Computed values

formula, symmetry, case, theory, result
Mg2SeTe, P3m1, -, DFT-r2SCAN, volume 29.8 Å3/atom
MgPdF6(10-10), R-3, thickness t = 4.3 Å, r²SCAN+D3(BJ)-ATM, valence band maximum below the vacuum level 8.68 eV
CeSF(100), P4/nmm, thickness t = 13.6 Å, DFT-PBEsol, work function Φ 3.76 eV
NbCoB2(010), Pnma, thickness t = 4.7 Å, DFT (LDA), D(E) averaged from about 0.2 eV below to about 0.2 eV above E_F 0.833 states/eV per atom
In3Sn(111), Pm-3m, thickness t = 10.8 Å, HISS, work function Φ 3.83 eV
Ga2PSb, P1, "neutral interstitial H (H_i), 32-atom supercell, elemental reference states", PET-OMat-S (machine-learned potential), formation energy 1.01 eV
Sr4PbS5, I4/m, -, DFT-PBEsol, static relative permittivity 24.9
ScTi3, Pmmn, "(001) surface, 20.9 Å film", GAM, work function Φ 3.28 eV